r²SCAN predicts that Fe5RhO9 [P3c1] has a magnetization M of 0.0 μB per atom.